Calculated properties

(10$\bar{1}$0)-oriented LaCl$_{3}$ surface, reaction La* + 3 Cl* + H2O(g) → La vacancy + LaCl2(OH)(g) + HCl(g) at a top La atom (originally bonded to 8 Cl), surface area of 1.96 nm² per cell by ωB97M-V//r2SCAN+rVV10 (remark: r2SCAN+rVV10 missed its lab check on which materials etch) -> overall reaction energy per removed atom 5.93 eV